Calculated properties

Formula; Space group; Functional; Result
La4Sb2AsSe; P2/m; r²SCAN+rVV10; "average Bader volume per La atom 23.9 Å³; average Bader volume per Sb atom 43.0 Å³; average Bader volume per As atom 36.9 Å³; average Bader volume per Se atom 35.1 Å³"
NaTl2UCl6; C2/m; r²SCAN+U; magnetic moment per atom 0.30 μB/atom